DFT results

At the PBEsol (partly with r2SCAN force constants) + T-matrix and Boltzmann transport level, zinc replacing silicon in 4H-SiC [P6₃mc] (4H polytype, hexagonal (h) Si site, charge -1, 1 unpaired electron, no free-carrier scattering, 1e20 defects/cm³, 300 K, relaxation-time approximation) (remark: the same calculation in r2SCAN missed its lab check on dopants that give free carriers; the defect's scattering is probably a little low; leaves out scattering by the defect's spin or reorientation; rough, as its electronic state depends on the k-points; sensitive to a small gap between the defect's levels) shows a frequency below which phonons contribute 50% of κL of 2.6 THz and a phonon mean free path ℓ at which the normalised accumulated κ is 50% of 1500 nm.